Calculated properties

Compound, System, Method, Remark, Estimated outward kinetic energy E_k retained by NH after ejection by a recoil of 8.585 eV [eV], Estimated outward kinetic energy E_k retained by NH after ejection by a recoil of 9.057 eV [eV], Estimated outward kinetic energy E_k retained by NH after ejection by a recoil of 9.901 eV [eV]
rearranged configuration of F- and NH-bearing amorphous Si3N4, "recoil ejection of NH from the surface, kick along the outward normal to the group NH as a whole, which has 2 N-Si bonds to the surface and whose N lies 0.68 Å below the highest atom, 1.16 nm² cell at 0 K", r2SCAN molecular dynamics, not checked against measurements; a learned potential made the glass, 0.04, 0.99, 2.18